Computed values

Task: estimate the one-shot HSE06 on r2SCAN+rVV10 orbitals and geometries result for a free-standing (110) film of 6 cation layers cut from rutile (P42/mnm) TiO2 (bare) (remark: not checked against measurements; these methods wrongly put other TiO2 phases below rutile).
Answer: energy relative to the bulk rutile (P42/mnm) phase 98.2 meV per cation